Simulation summary

| formula | symmetry | system | theory | remark | distance between the Si-Se neighbours that the load stretches most (at 33.2% shear strain) [Å] | distance between the Si-Se neighbours that the load stretches most (at 36.8% shear strain) [Å] | distance between the Si-Se neighbours that the load stretches most (at 37.6% shear strain) [Å] | distance between the Si-Se neighbours that the load stretches most (at 38.5% shear strain) [Å] | distance between the Si-Se neighbours that the load stretches most (at 39.4% shear strain) [Å] | distance between the Si-Se neighbours that the load stretches most (at 40.2% shear strain) [Å] |
|---|---|---|---|---|---|---|---|---|---|---|
| Si (silicon) | Fd-3m, #227 | ordered substitutional alloy with Se occupying 1/16 of the Si sites, cell formula Si15Se, SG R3m, charge 0, shear plane (111), shear direction [11-2], other σij = 0 | DFT-r2SCAN | the structure may change to another form before the highest stress; the cell distorts with no load, and only one orientation of that was followed; a metastable form, as the cell has a lower one with no load | 2.615 | 2.838 | 2.908 | 2.954 | 2.989 | 3.027 |